At the r2SCAN meta-GGA level, BaCO3 (Imm2) shows a formation energy from the elements of -2.4 eV/atom. As measured, BaCO3 (witherite, Pnma) has a formation enthalpy of -1219 kJ/mol (298 K).
At the HSE06 hybrid DFT level, Ni3In2Te2 (R-3m) (remark: doubtful: it includes the strain energy of another functional's geometry) shows a formation energy from the elements of -0.2 eV/atom.
According to DFT (PBEsol), beta-Ga2O3 (C2/m) has a formation energy from the elements of -1.9 eV/atom. Experimentally, it has a formation enthalpy of -1080 kJ/mol (298 K).
According to DFT (PBEsol), Ga2SbSeTe3 (Cm) has a formation energy from the elements of -0.2 eV/atom.
According to HSE06 hybrid DFT, Nb5W (Cmmm) has a formation energy from the elements of 0.0 eV/atom.
According to LAK, CaCu4In (F-43m) (remark: doubtful: it includes the strain energy of another functional's geometry) has a formation energy from the elements of -0.1 eV/atom.
According to r2SCAN meta-GGA, AlZr3 (P-6m2) has a formation energy from the elements of -0.1 eV/atom.
According to r2SCAN meta-GGA, Au3Mg2W (P4/mmm) has a formation energy from the elements of -0.1 eV/atom.